{"formula": "Sn₂Bi₂Te₅", "sg": "Cm, No. 8", "xc": "r2SCAN+SOC", "atomic volume [Å³ per atom]": 35.4}